First-principles data

Within DFT-r2SCAN, Bi substituting for Pb in Pb2HfTiO6 (I4mm) (12.5% Bi) (remark: doubtful: the moment doesn't fit the electron count, so bands are partly filled on this k-mesh) is found to have a net spin magnetisation per cell of 0.704 μ_B and a maximum spin magnetic moment on a single atom of 0.223 μ_B. Within DFT-PBE, hexagonal HfTaC₂ (P-6m2, no. 187) is found to have an electronic density of states near the Fermi level (within about 0.4 eV) of 0.287 states/eV per atom.